{"formula": "Sn", "sg": "Pbam", "xc": "r²SCAN", "remark": "without LO-TO splitting", "highest Γ-point phonon frequency [cm-1]": 199, "experiment": "Sn (β-Sn, I41/amd): highest zone-centre phonon = 126.6 cm⁻¹ (Γ5 mode, zero-pressure value of fit to pressure data, Raman spectroscopy)"}
{"formula": "HgZnTe2", "sg": "R3m", "xc": "M06-SX", "V/N [Å³ per atom]": 31.8}
{"formula": "Ti2Sn", "sg": "I4/mmm", "case": "+2.4% [001]/[100] shear strain", "xc": "rev-vdW-DF2", "lowest optical phonon frequency at Γ (imaginary shown as negative) [cm-1]": 174.2}
{"formula": "Zr2TiNiSi4", "sg": "Pm", "xc": "AM05", "average DOS within approximately ±0.2 eV of the Fermi level [states/eV per atom]": 0.485}
{"formula": "BaGeF4", "sg": "P4/mmm", "xc": "PBEsol", "formation energy from the elements [eV atom⁻¹]": -2.88}
{"formula": "Hf2O", "sg": "P-3m1", "xc": "r2SCAN+SOC", "average DOS within approximately ±0.2 eV of the Fermi level [states/eV per atom]": 0.216, "average v_F [10⁵ m/s]": 6.969}
{"formula": "Ca8CoPt", "sg": "Fm-3m", "xc": "PBEsol", "S-wave velocity of the polycrystalline material [km/s]": 2.373, "θ_D from the mean sound velocity [K]": 243.8}
{"formula": "HfZr2S2Se4", "sg": "P3m1", "xc": "rVV10", "lowest optical phonon frequency at Γ (imaginary shown as negative) [cm-1]": 20.39}
{"formula": "K2CaTiS4", "sg": "P2/m", "xc": "HSE06", "avg. NN distance at the Ti site (6 neighbors) [Å]": 2.499}
{"formula": "HfWB2", "sg": "Amm2", "xc": "PET-OMAD-S (machine-learned potential)", "modulus of rigidity (Hill average) [GPa]": 181.3, "Young's modulus (Voigt–Reuss–Hill average) [GPa]": 437.7, "Poisson's ratio (Hill)": 0.207, "aggregate compressional wave velocity V_P [km/s]": 5.890, "S-wave velocity of the polycrystalline material [km/s]": 3.580, "θ_D from the mean sound velocity [K]": 525.3}
{"formula": "Sn3S2BrCl", "sg": "Cm", "case": "with the lattice vectors of Pb3S2BrCl", "xc": "PET-OMat-S (machine-learned potential)", "lowest optical phonon frequency at Γ (imaginary shown as negative) [cm-1]": 26.84}
{"formula": "RuAl2", "sg": "Fddd", "case": "(100)-plane biaxial strain: -1%", "xc": "PBEsol", "remark": "without LO-TO splitting", "highest Γ-point phonon frequency [cm-1]": 479}
{"formula": "NbCoSi", "sg": "F-43m", "xc": "HSE06", "theoretical energy band gap [eV]": 1.57}
{"formula": "Ti3BC3", "sg": "P4/mmm", "xc": "HISS", "theoretical energy band gap [eV]": 0.00}
{"formula": "Rb4SeSO6", "sg": "P3m1", "xc": "SevenNet-0 (machine-learned potential)", "C44 [GPa]": 1.40, "frequency of the highest optical mode at Γ in the computed cell [cm-1]": 861.4, "Poisson's ratio (Hill)": 0.382, "aggregate compressional wave velocity V_P [km/s]": 2.718, "S-wave velocity of the polycrystalline material [km/s]": 1.187, "θ_D from the mean sound velocity [K]": 141.8}
{"formula": "WPtAgAl", "sg": "F-43m", "xc": "r²SCAN", "average DOS within approximately ±0.2 eV of the Fermi level [states/eV per atom]": 1.105, "average v_F [10⁵ m/s]": 2.070}
{"formula": "Cs2HgClBr3", "sg": "Immm", "xc": "RS-DDH", "theoretical energy band gap [eV]": 3.13}
{"formula": "ScTi2Al4", "sg": "I4/mmm", "xc": "PBEsol", "electrical resistivity at 300 K [μΩ-cm]": 31.4}
{"formula": "SrO", "sg": "P63/mmc", "xc": "PBEsol", "C33 [GPa]": 234.4, "C44 [GPa]": 38.67, "Poisson's ratio (Hill)": 0.272, "aggregate compressional wave velocity V_P [km/s]": 5.477, "S-wave velocity of the polycrystalline material [km/s]": 3.066, "θ_D from the mean sound velocity [K]": 397.9, "experiment": "SrO (cubic, Fm-3m): Poisson's ratio = 0.21 (293 K, polycrystal average from single-crystal data); SrO (phase not stated): longitudinal speed of sound = 5.899 km/s (80 K, Hill average of single-crystal elastic constants); SrO (rock salt, Fm-3m): transverse speed of sound = 3.435 km/s (single crystal, 298 K, Hill average from single-crystal constants, ultrasonic pulse), Debye temperature = 438.1 K (298 K, from elastic constants, Hill average of single-crystal elastic constants, ultrasonic pulse)"}
{"formula": "Bi2Sb2S3Te3", "sg": "R-3m", "xc": "rVV10", "V/N [Å³ per atom]": 30.2}
{"formula": "fergusonite LuNbO4", "sg": "C2/c", "xc": "r2SCAN+D3(BJ)-ATM", "remark": "doubtful: it includes the strain energy of another functional's geometry", "formation energy from the elements [eV atom⁻¹]": -3.45}
{"formula": "PdSe2Br6", "sg": "P-1", "xc": "MACE-MPA-0+D3(BJ) (machine-learned potential)", "lowest optical phonon frequency at Γ (imaginary shown as negative) [cm-1]": 34.39}
{"formula": "MgZn3Te4", "sg": "P3m1", "xc": "PBEsol", "V/N [Å³ per atom]": 29.2}
{"formula": "Cd3HgS4", "sg": "P-43m", "xc": "PET-OMat-S (machine-learned potential)", "ΔE_mix vs. F-43m CdS and F-43m HgS [meV per atom]": 1.892}
{"formula": "ZrHfNbN3", "sg": "P3m1", "xc": "r²SCAN", "average DOS within approximately ±0.2 eV of the Fermi level [states/eV per atom]": 0.331}
{"formula": "MgScCu4", "sg": "F-43m", "case": "uniaxial [111] strain of +2%, laterally clamped", "xc": "r²SCAN", "average DOS within approximately ±0.2 eV of the Fermi level [states/eV per atom]": 0.494, "E(ε) − E(0) [meV per atom]": 3.665, "uniaxial stress (+ tensile, − compressive) [GPa]": 3.933}
{"formula": "Ga2Te2BrI", "sg": "Cm", "xc": "PBEsol+D3(BJ)", "remark": "doubtful: it includes the strain energy of another functional's geometry", "formation energy from the elements [eV atom⁻¹]": -0.52}
{"formula": "LaYMo2N6", "sg": "Pm", "case": "-1.2% uniaxial strain parallel to [001]", "xc": "HSE06", "theoretical lowest direct band-gap energy E_dir [eV]": 2.296}
{"formula": "Sr2Ni3", "sg": "P-3m1", "xc": "WC", "remark": "doubtful: it includes the strain energy of another functional's geometry", "formation energy from the elements [eV atom⁻¹]": -0.09}
{"formula": "Ba2LaTaO6", "sg": "R-3", "xc": "HSE06", "formation energy from the elements [eV atom⁻¹]": -3.19}
{"formula": "KLi2Sb", "sg": "Fm-3m", "xc": "AM05", "formation energy from the elements [eV atom⁻¹]": -0.47}
{"formula": "Y2Ag3", "sg": "I4/mmm", "xc": "LDA", "theoretical energy band gap [eV]": 0.00}